Simulation summary

## Ge4S2SeTe (Cm)
PBEsol results
remark: doubtful: the gap is so narrow that the bands may be inverted
hole mass (harmonic mean over directions): 0.456 m_e

## YSc2Al2N5 (I4mm)
PBEsol results
hole mass (harmonic mean over directions): 0.410 m_e